First-principles data

* TiSn3S5Se3 in P1, neutral missing Sn atom (site 1 of 3), 24-atom cell, chemical potentials of the pure elements: r2SCAN+D3(BJ) energy of formation 3.35 eV
* TaMn2Ge(110) slab in Fm-3m, t_film = 4.2 Å: r²SCAN density of states within about 0.2 eV of the Fermi energy 0.611 states/eV per atom, DOS spin polarization near EF 6.20 %, maximum spin magnetic moment on a single atom 3.383 μ_B
* BeAg2GeSe4 in I-4, Bi at the Se position, substituted fraction x = 1/16: PBEsol (remark: doubtful) cell spin magnetic moment 0.119 μ_B, maximum spin magnetic moment on a single atom 0.022 μ_B
* LaSF(11-20) slab in P-6m2, t_film = 16.4 Å: r2SCAN+rVV10 conduction band minimum below the vacuum level 3.15 eV